Computed values

| Crystal | Symmetry | System | Functional | Remark | Result |
|---|---|---|---|---|---|
| Hf5Ru4Ni | P4/mmm | (110) surface, 6.8 Å film | r2SCAN+rVV10 | doubtful | electronic DOS in a window of about ±0.2 eV centered on the Fermi energy 0.583 states/eV per atom |
| As₂Mg₂Pd₃ | C2/m | - | mTASK | - | electronic DOS in a window of about ±0.2 eV centered on the Fermi energy 0.344 states/eV per atom |
| IrPdSi₂ | P2₁/m | (010) surface plane, 10.5 Å film | r2SCAN+SOC | - | electronic DOS in a window of about ±0.2 eV centered on the Fermi energy 0.346 states/eV per atom |
| GeRhTi | P6₃/mmc | (10-10) surface plane, 11.2 Å film | DFT (r2SCAN) | - | electronic DOS in a window of about ±0.2 eV centered on the Fermi energy 0.704 states/eV per atom |
| Ag₄Al₃ | R3m | (11-20) surface plane, 5.8 Å film | SCAN+rVV10 | doubtful | electronic DOS in a window of about ±0.2 eV centered on the Fermi energy 0.259 states/eV per atom |
| HfNNb₂ | P4/nmm | (101) surface plane, 9.3 Å film | optB88-vdW | - | electronic DOS in a window of about ±0.2 eV centered on the Fermi energy 0.882 states/eV per atom |
| Hf2Si | - | (10-10) film, about 12 Å thick, with Ta for the outermost Hf | DFT (r2SCAN) | - | electronic DOS in a window of about ±0.2 eV centered on the Fermi energy 0.748 states/eV per atom |
| CuInGa3 | P21/m | - | BEEF-vdW | - | electronic DOS in a window of about ±0.2 eV centered on the Fermi energy 0.325 states/eV per atom |
| SbSc₄Te₃ | I4/mmm | (100) surface plane, 11.6 Å film | DFT (LDA) | - | electronic DOS in a window of about ±0.2 eV centered on the Fermi energy 0.723 states/eV per atom |
| α-niobium subcarbide | Pnma | (010) surface plane, 9.2 Å film | DFT (r2SCAN) | - | electronic DOS in a window of about ±0.2 eV centered on the Fermi energy 0.518 states/eV per atom |
| CrHf₂N₄Ti | I-4m2 | (100) surface plane, 6.6 Å film | DFT (r2SCAN) | - | electronic DOS in a window of about ±0.2 eV centered on the Fermi energy 0.225 states/eV per atom; max. atomic spin moment ms 3.142 Bohr magnetons |
| PdIn | - | (001) film, about 10 Å thick, with Al for the outermost In | GAM | - | electronic DOS in a window of about ±0.2 eV centered on the Fermi energy 0.297 states/eV per atom |
| GaIn₅Y₆ | Cmmm | (010) surface plane, 15.6 Å film | DFT (PBEsol) | - | electronic DOS in a window of about ±0.2 eV centered on the Fermi energy 0.711 states/eV per atom |
| NiSe₂ (nickel diselenide) | P-3m1 | 2D slab, 5 layers | LDA (VWN) | - | electronic DOS in a window of about ±0.2 eV centered on the Fermi energy 0.483 states/eV per atom |
| HfNbAg | P4/nmm | (100) surface, 8.5 Å film | DFT (r2SCAN) | - | electronic DOS in a window of about ±0.2 eV centered on the Fermi energy 0.787 states/eV per atom |
| CuIr₂Sc₃ | P4/mmm | (110) surface plane, 6.7 Å film | HSE03+SOC | - | electronic DOS in a window of about ±0.2 eV centered on the Fermi energy 0.565 states/eV per atom |
| Mg₄Pt₅Ti | P4/mmm | - | r2SCAN+SOC | - | electronic DOS in a window of about ±0.2 eV centered on the Fermi energy 0.440 states/eV per atom |
| BiCaMg | I4/mmm | (100) surface plane, 9.0 Å film | DFT (PBEsol) | - | electronic DOS in a window of about ±0.2 eV centered on the Fermi energy 0.366 states/eV per atom |
| Ga₂Sc₂Zr | P4/mbm | - | DFT (r2SCAN) | - | electronic DOS in a window of about ±0.2 eV centered on the Fermi energy 1.142 states/eV per atom |
| Ga₂Mg | P6₃/mmc | (0001) surface plane, 13.6 Å film | DFT (r2SCAN) | doubtful | electronic DOS in a window of about ±0.2 eV centered on the Fermi energy 0.368 states/eV per atom |
| Ca₂GeIn₂Sr | Cmcm | (010) surface plane, 11.7 Å film | DFT (r2SCAN) | - | electronic DOS in a window of about ±0.2 eV centered on the Fermi energy 0.385 states/eV per atom |
| Mn₈N | - | thin film exposing the (111) face, about 8 Å thick | DFT (PBEsol) | doubtful | electronic DOS in a window of about ±0.2 eV centered on the Fermi energy 0.932 states/eV per atom; spin polarisation in the vicinity of the Fermi level -28.40 %; max. atomic spin moment ms 2.815 Bohr magnetons |
| Ba₂NaO₆Ru | - | thin film exposing the (110) face, about 12 Å thick, with S for the outermost O | DFT (r2SCAN) | - | electronic DOS in a window of about ±0.2 eV centered on the Fermi energy 0.466 states/eV per atom; spin polarisation in the vicinity of the Fermi level 99.75 %; max. atomic spin moment ms 1.395 Bohr magnetons |
| BCa₃Ir₂ | C2/c | (100) surface plane, 4.5 Å film | hybrid DFT (HSE06) | - | electronic DOS in a window of about ±0.2 eV centered on the Fermi energy 0.351 states/eV per atom |
| Mg3RhAl3Si2 | P-62m | (10-10) surface, 5.8 Å film | r2SCAN+SOC | - | electronic DOS in a window of about ±0.2 eV centered on the Fermi energy 0.497 states/eV per atom |
| Ba₅Sr₂ | R-3m | - | hybrid DFT (HSE06) | - | electronic DOS in a window of about ±0.2 eV centered on the Fermi energy 1.116 states/eV per atom |
| Sc4Ir2Rh | R-3m | (0001) surface, 14.6 Å film | DFT (r2SCAN) | - | electronic DOS in a window of about ±0.2 eV centered on the Fermi energy 0.555 states/eV per atom |
| TaPd3 | Pmmn | (001) surface, 4.8 Å film | DFT (PBEsol) | doubtful | electronic DOS in a window of about ±0.2 eV centered on the Fermi energy 0.682 states/eV per atom |
| Mn₂SiY | R3m | - | DFT (PBEsol) | - | electronic DOS in a window of about ±0.2 eV centered on the Fermi energy 0.831 states/eV per atom; mean magnitude of the group velocity on the Fermi surface 2.397 10⁵ m/s; G_Hill 67.00 GPa; Hill Young's modulus EH 172.0 GPa; second-order elastic constant C11 255.4 GPa; second-order elastic constant C12 94.77 GPa |
| TiAl2 | I41/amd | (001) surface, 12.1 Å film | DFT (r2SCAN) | - | electronic DOS in a window of about ±0.2 eV centered on the Fermi energy 0.457 states/eV per atom |
| BC₃Sc₃ | - | thin film exposing the (110) face, about 12 Å thick (on the ordered crystal's own axes), with Hf for the outermost Sc | HSEsol+SOC | - | electronic DOS in a window of about ±0.2 eV centered on the Fermi energy 0.217 states/eV per atom |
| BaAu2GaSi | P4/nmm | - | DFT (r2SCAN) | - | electronic DOS in a window of about ±0.2 eV centered on the Fermi energy 0.419 states/eV per atom |